Simulation summary

We ran DFT-HSE06 on C15 TaCr$_2$ (uniaxial [111] strain of -1%) and found that its computed band gap is 0.0 eV.
When MnIn2 in P4/mmm is calculated with WC, the net spin moment is 0.9 μB per atom.
We ran PET-MAD-S 1.6 (machine-learned potential) on Ga$_2$STe$_2$ in Imm2 and found that its average volume per atom is 29 Å³/atom.
When Na$_3$InI$_2$Cl$_4$ in P$\bar{1}$ is calculated with PET-OMAD-S+D3(BJ) (machine-learned potential) (remark: without LO-TO splitting), the top zone-centre optical mode is 255 cm⁻¹.
When AgInI$_4$ (silver indium iodide) in I$\bar{4}$ is calculated with PBEsol+D3, the average volume per atom is 37 Å³/atom.
We ran mTASK on InAl$_5$As$_4$Sb$_2$ in P3m1 and found that its hole effective mass m$_h$* harmonically averaged over directions is 0.257 mₑ.
When BeAg2SnS4 in I-4 is calculated with DFT-PBEsol (remark: without LO-TO splitting), the top zone-centre optical mode is 520 cm⁻¹.
We ran DFT-PBEsol on BeAg2HfTe3Se in P1 and found that its computed band gap is 1.0 eV.
We ran DFT (LDA) on the Cr-Fe-Ir compound CrFeIr$_2$ in I$\bar{4}$m2 and found that its net spin moment is 0.0 μB per atom.
When In$_5$AlAs$_3$Bi$_3$ in P3m1 (uniaxial [11$\bar{2}$0] strain of -3%) is calculated with PET-OMat-S+D3(BJ) (machine-learned potential), the ΔE vs. the undeformed cell is 4.381 meV/atom and the uniaxial stress σ (positive in tension) is -1.407 GPa.
When rhombohedral KNbO$_3$ ((11$\bar{2}$0)-plane biaxial strain: +1%) is calculated with GW (G₀W₀@HSE06), the computed lowest direct band-gap energy E$_{dir}$ is 5.235 eV.
When the Mn-Co-Al compound Mn$_2$CoAl in F$\bar{4}$3m (uniaxial [001] strain of +0.5%) is calculated with DFT-PBEsol (remark: doubtful; without LO-TO splitting), the top zone-centre optical mode is 380 cm⁻¹.